{"formula": "K2Te2O7", "sg": "Imma", "xc": "r²SCAN", "CBM effective mass [m_e]": 0.51}
{"formula": "Ba2Cu2UTe5", "sg": "C2/m", "xc": "r2SCAN+rVV10", "CBM effective mass [m_e]": 2.70}